At the r2SCAN+D3(BJ) level, the Sb_S defect (site 6 of 6) in HfZrTiS6 (space group No. 156) (1 in 24) shows a lattice constant a of 3.591 Å, a unit-cell parameter c of 17.48 Å, an average distance from the impurity site to the 3 nearest atoms of 2.827 Å and a relative change in volume per atom of 1.077 %.